{"formula": "the gas-phase ion-pair formation e⁻ + Co(SiH3)(CO) → Co(SiH3)⁻ + CO⁺ + e⁻", "xc": "CCSD(T)//ωB97X-D3(BJ)", "remark": "not checked against measurements; a ground state's spin is unsure", "thermodynamic energy threshold E_thr at 0 K [eV]": 14.60}
{"formula": "one Cu atom adsorbed on free-standing monolayer h-BN with a six-atom (one-ring) hole whose 6 rim atoms are each capped by one H", "case": "at the transition state for passing through", "xc": "r²SCAN+rVV10", "atom-to-midplane distance of the sheet [angstrom]": 0.24, "electrons lost by Cu according to Bader charge analysis [e]": 0.11, "μ_Cu (Hirshfeld) [μB]": 0.46, "total spin moment of the cell [μB]": 1, "r_min(Cu–H) [angstrom]": 1.88, "energy cost of deforming the sheet [eV]": 0.24}
{"formula": "CH₃ adsorbate on a hydroxylated monoclinic HfO₂(1̄11) surface with terminal and bridging OH coverages of 2.3 and 2.3 per nm², respectively", "case": "coverage 0.76 per nm², intact", "xc": "rev-vdW-DF2//r²SCAN+rVV10", "remark": "not checked against measurements", "adsorption energy, negative when adsorption is favourable [eV]": -0.46}
{"formula": "the gas-phase reaction SiMe3(NH2) → SiMe2(NH2) + Me", "xc": "a collision-limit estimate on CCSD(T)//PBE0-D3(BJ)", "remark": "not checked against measurements", "upper limit of log10 k∞ (k∞ in s⁻¹) at 200 °C": -23.5, "upper limit of log10 k∞ (k∞ in s⁻¹) at 300 °C": -16.2, "upper limit of log10 k∞ (k∞ in s⁻¹) at 400 °C": -11.1}
{"formula": "the second transition state in the aqueous cleavage of the Si-O bond of SiF3-OB(OH)2 (a cluster model of borosilicate glass) by H3PO4", "case": "3 further explicit waters, etchant at 1 mol/L, associative path; at this point: Si-O forms and H transfer", "xc": "ωB97M-V/SMD//B3LYP-D4", "Wiberg bond index of the Si–O bond to the leaving group": 0.63, "IAO-derived charge of the silicon center [e]": 2.01, "leaving-oxygen IAO charge [e]": -0.86, "Wiberg bond order (WBO) of the forming silicon–oxygen bond": 0.06}
{"formula": "monoclinic ZrO2", "sg": "P21/c", "case": "C on O's site next to interstitial H, charge +1, at a 3-fold site of O, C1 symmetry, local vibrational mode: the highest of 3, mainly a stretch of C-H", "xc": "r2SCAN meta-GGA", "harmonic wavenumber ν̃ [cm-1]": 3101, "harmonic LVM frequency ω after D-for-H substitution at the defect [cm-1]": 2271, "harmonic vibrational wavenumber after ¹²C → ¹³C isotopic substitution of the defect's C [cm-1]": 3093}
{"formula": "otherwise H-covered Ge(001) with a (2×1) reconstruction", "case": "reaction Si3H8(g) → Si2H5* + SiH3* (dissociative adsorption) at the two atoms of one dimer (bare Ge and bare Ge), 2.56 nm² cell", "xc": "transition-state theory on HSE06-D3(BJ)//r²SCAN+rVV10 with a ωB97M-V cluster correction", "remark": "r2SCAN+rVV10 missed its lab check on barriers; one fragment hasn't reached its own site", "log rate (base 10, s⁻¹ per free site) with the gas at 1 Torr as the initial state, at 300 °C": 2.7, "log rate (base 10, s⁻¹ per free site) with the gas at 1 Torr as the initial state, at 400 °C": 2.3, "log rate (base 10, s⁻¹ per free site) with the gas at 1 Torr as the initial state, at 500 °C": 2.0, "log10 of the rate constant in s⁻¹ from the adsorbed state at 300 °C": 9.0, "log10 of the rate constant in s⁻¹ from the adsorbed state at 400 °C": 9.4, "log10 of the rate constant in s⁻¹ from the adsorbed state at 500 °C": 9.7}
{"formula": "loss of H⁻ from InH₂F on gas-phase electron attachment to leave neutral InHF", "xc": "B2GP-PLYP-D3(BJ)//ωB97X-D3(BJ)", "remark": "not checked against measurements", "thermodynamic energy threshold E_thr at 0 K [eV]": 2.32}
{"formula": "amorphous InGaZnO₄", "case": "Zn atom (bonded to 5 O; 3.69 Å from the defect) at an O vacancy holding two H (charge +2; as one H on metal and a hydroxyl; the missing O was bonded to 3 In and 1 Zn; nearest metals In at 2.0 Å, In at 2.3 Å, In at 2.4 Å, Zn at 2.4 Å and Zn at 3.0 Å)", "xc": "LAK on r²SCAN geometries", "remark": "such values missed their lab check; a learned potential made the glass", "QCC C_Q for Zn-67 [MHz]": 31.5}
{"formula": "organosilicate glass (SiCOH) with CH3/Si = 1 (Si₂₂C₂₂O₃₃H₆₆ model)", "case": "reaction Si-O + HF → Si-F + H-O of one molecule with one Si-O bond, at one 1.62 Å bond picked as typical, with the attacked Si bonded to 3 O and 1 C, and the leaving O to 2 Si at an angle of 150° to the bond", "xc": "transition-state theory on r²SCAN+rVV10", "remark": "not checked against measurements; the glass is a bond-switching model; no tunnelling or back reaction", "pre-exponential factor including the ZPE term at 25 °C (log10 of the value in s⁻¹)": 12.8, "lg k at 400 °C (rate constant k in s⁻¹, reactant molecule already beside the bond)": 2.2, "log10 of the reaction rate per bond in s⁻¹ at 400 °C, in equilibrium with the gas at 1 bar": -1.1, "pre-exponential factor including the ZPE term at 400 °C (log10 of the value in s⁻¹)": 12.4, "lg k at 900 °C (rate constant k in s⁻¹, reactant molecule already beside the bond)": 6.4, "log10 of the reaction rate per bond in s⁻¹ at 900 °C, in equilibrium with the gas at 1 bar": 1.7}
{"formula": "O_i in a-Ga-Zn-O (Ga:Zn = 5:1)", "case": "at a site where it rests at charge 0 as a peroxide ion, with O bonded to Ga at 1.93 Å, Ga at 1.95 Å, and O bonded to Ga at 2.02 Å, Ga at 2.04 Å, Fermi level at the conduction band minimum, against ½O2", "xc": "HISS", "remark": "a learned potential made the glass; not checked against measurements, and a related check on crystals missed; one site in one model; includes a lasting rearrangement of the glass", "formation energy at charge 0 [eV]": 0.85, "formation energy at charge -2 [eV]": -3.65}
{"formula": "Ti₇P₄", "sg": "No. 12", "xc": "rev-vdW-DF2", "remark": "not checked against measurements", "heat of formation at 298 K from solid titanium and black phosphorus, with harmonic phonons [eV/atom]": -1.171}
{"formula": "gas-phase dissociative electron attachment e⁻ + SiH2(vinyl) → SiH(vinyl)⁻ + H", "xc": "PBE0-D3(BJ)//ωB97X-D3(BJ)", "remark": "not checked against measurements", "thermodynamic energy threshold E_thr at 0 K [eV]": 1.78}
{"formula": "reaction Mo((CH3)3CN)Cl* → MoCl* + (CH3)3CN* on Mo(110)", "xc": "harmonic transition-state theory on r²SCAN+rVV10//rev-vdW-DF2", "remark": "the same calculation in rev-vdW-DF2 missed its lab check on barriers; the saddle is mainly another motion than the bond's breaking", "log10 of the rate constant of the forward reaction in s⁻¹ at 200 °C": 5.9, "log10 of the rate constant of the forward reaction in s⁻¹ at 300 °C": 7.0, "log10 of the rate constant of the forward reaction in s⁻¹ at 400 °C": 7.8, "lg(k_rev/s⁻¹) at 300 °C, site-normalised, unit coverages": 6.5}
{"formula": "hybrid organosilica glass (SiCOH) with CH₂ substituted for one in four bridging oxygens (simulation cell Si₃₂C₁₆O₄₈H₃₂)", "case": "one Ne atom, at one cell's lowest site, centred 2.73 Å from the nearest atom of the undisturbed glass, closest contact Ne to H 2.74 Å", "xc": "r²SCAN+rVV10", "remark": "not checked against measurements; the glass is a bond-switching model", "solution energy (relative to the free gas, negative if bound) [eV]": -0.14, "solution-energy zero-point correction ΔE_ZPE [eV]": 0.01}
{"formula": "O-intercalated hcp Ru(0001) / hcp Ru(0001) junction at 28.1 O atoms per nm²", "case": "listed from the bottom up, close-packed rows parallel", "xc": "r²SCAN + Landauer transport", "remark": "this method missed its lab check on sharp joins of pure metals; an idealized interface; tunneling, so only an order of magnitude; a lower structure may exist", "area-specific resistance [fΩ m²]": 257, "mean electron reflectance [%]": 99.8, "G/A (Landauer) [×10¹⁵ S/m²]": 0.003881}
{"formula": "a single Ru adatom on Cu(111) under 3% of biaxial compression", "xc": "transition-state theory on PBEsol with r²SCAN+rVV10's prefactor", "remark": "not checked against measurements; only a scale, as the barrier is under 3 kT", "hopping rate per path in the easiest direction at 25 °C [s⁻¹]": 3.4e+11, "hopping rate per path in the easiest direction at 100 °C [s⁻¹]": 4.6e+11, "hopping rate per path in the easiest direction at 250 °C [s⁻¹]": 6.5e+11, "hopping rate per path in the easiest direction at 400 °C [s⁻¹]": 7.9e+11}
{"formula": "amorphous Si3N4 with 4.3 NH2 and 4.3 NH per nm²", "case": "(benzene)(1,3-cyclohexadiene)ruthenium adsorbed, 1.16 nm² cell", "xc": "transition-state theory on ωB97M-V//r²SCAN+rVV10", "remark": "not checked against measurements; one patch of a glass that a learned potential made; the slab has a lower form", "Arrhenius activation energy for molecular desorption (250 °C) [eV]": 0.94, "150 °C rate constant for desorption as the intact molecule, as log10(k/s⁻¹)": 6.7, "250 °C rate constant for desorption as the intact molecule, as log10(k/s⁻¹)": 8.9, "350 °C rate constant for desorption as the intact molecule, as log10(k/s⁻¹)": 10.3, "450 °C rate constant for desorption as the intact molecule, as log10(k/s⁻¹)": 11.4}
{"formula": "barium-doped HfO₂, antipolar orthorhombic phase (Pbca), 3.12% of cation sites doped, 1.56% of oxygen sites vacant as compensation", "case": "clamped to the polar phase's (111) plane at 0% biaxial strain, in its own lowest orientation, one quasi-random Hf31BaO63 cell", "xc": "r2SCAN meta-GGA", "remark": "not checked against measurements", "smallest of the three pseudocubic lattice parameters [angstrom]": 5.026, "intermediate pseudocubic lattice constant [angstrom]": 5.095, "longest pseudocubic lattice constant [angstrom]": 5.261}
{"formula": "bcc Mo(100) roughened by 0.5 monolayer of its own atoms on random lattice sites and then under a thin melt-quenched MoO3 layer", "case": "layer of 43 atoms per nm², mean of 2 samples, 159 Å² surface cell", "xc": "r²SCAN + Boltzmann transport", "remark": "this method missed its lab check; a learned potential made the layer; the bare face reconstructs in this cell; a lower electronic state was found but not used", "degree of diffuse electron scattering, 1 - p (0 when purely specular)": 0.710, "excess resistivity × film thickness per surface, thick-film limit [μΩ cm nm]": 9.08}
{"formula": "ZrO₂ (Pca2₁) doped with Ti at 6.25% of the cation sublattice", "case": "(111) film at 0% biaxial strain, one quasi-random Zr30Ti2O64 cell", "xc": "r²SCAN+rVV10", "theoretical density [g/cm3]": 5.958, "effective phonon frequency of the polar modes [cm-1]": 294}
{"formula": "amorphous indium zinc oxide with an atomic In:Zn ratio of 1:3", "case": "Zn atom (bonded to 4 O; 3.47 Å from the defect) at an O vacancy (charge +2; the missing O was bonded to 2 In and 2 Zn; nearest metals In at 1.6 Å, Zn at 2.8 Å, In at 2.8 Å, Zn at 3.2 Å and Zn at 3.2 Å)", "xc": "LAK on r²SCAN geometries", "remark": "such values missed their lab check; a learned potential made the glass; includes a lasting rearrangement of the glass", "QCC C_Q for Zn-67 [MHz]": 9.2}
{"formula": "gaseous Hf(NHMe)4⁺", "case": "doublet, cation of: tetrakis(methylamido)hafnium", "xc": "ωB97X-D3(BJ)", "vibrational zero-point energy [eV]": 5.840}
{"formula": "carbon (C)", "sg": "No. 227", "case": "As-N pair (As(C)–N(C)), charge 0, Cs symmetry, local vibrational mode: the only one found about its light atoms", "xc": "r2SCAN meta-GGA", "remark": "further local modes may be missing", "harmonic wavenumber ν̃ [cm-1]": 1469, "harmonic wavenumber after ¹⁴N → ¹⁵N isotopic substitution at the defect N atom [cm-1]": 1445}